Simulation summary

At the r²SCAN level, an In atom (bonded to 4 O and 1 H; to 5 O without the defect; 2.09 Å from the defect) at an O vacancy holding two H (charge 0; as two H on metals; the missing O was bonded to 2 In and 2 Ga; nearest metals Ga at 1.7 Å, Ga at 2.2 Å, In at 2.4 Å, In at 2.4 Å and Zn at 3.6 Å) in amorphous In-Ga-Zn oxide (In:Ga:Zn = 4:2:3) (remark: such values missed their lab check, which had only other elements; a learned potential made the glass) shows a C_Q (e²qQ/h) of ¹¹⁵In of -71 MHz and a quadrupole asymmetry parameter η of 0.16.